DFT results

- cubic Rh6NbSc (Fm-3m): r²SCAN V_zz at the Sc nucleus 0.00 ×10²¹ V/m², V_zz at the Nb nucleus 0.00 ×10²¹ V/m², V_zz at the Rh nucleus -3.69 ×10²¹ V/m², η_Q(Rh) 0.39
- monoclinic UYK2Te4 (P2/m): r2SCAN+rVV10 V_zz at the Y nucleus 0.43 ×10²¹ V/m², η_Q(Y) 0.58